formula & space group & functional & volume [Å3/atom] \\
\hline
Rb2LiTiF6 & Fm-3m, no. 225 & r2SCAN+U & 14.1 \\